Calculated properties

non-crystalline SiO2 with 4.1 surface OH groups per square nanometer, reaction O-H* + Hf(MeCp)2Me(OMe) → O-Hf(MeCp)2(OMe)* + CH4 (Hf(MeCp)2Me(OMe) = methoxo(methyl)bis(methylcyclopentadienyl)hafnium) at a full inhibitor layer of acetic acid (bound by AcOH + OH* → C2H3O2* + H2O; 3.4 per nm²), less one molecule per cell,, 1.45 nm² cell, gas at 10 Pa
functional: transition-state theory on ωB97M-V//r2SCAN+rVV10
remark: not checked against measurements; one patch of a glass that a learned potential made; the slab has a lower form; with estimated vibrations
log₁₀ of the net reaction rate per surface site (s⁻¹) at 150 °C, side reactions ignored: -2.8
log₁₀ of the net reaction rate per surface site (s⁻¹) at 250 °C, side reactions ignored: -2.6
log₁₀ of the net reaction rate per surface site (s⁻¹) at 350 °C, side reactions ignored: -2.5